monoclinic O₂Zr (space group P2₁/c) by PBE -> formation energy -3.5 eV per atom [observed: formation enthalpy = -258.2 kcal/mol (baddeleyite)]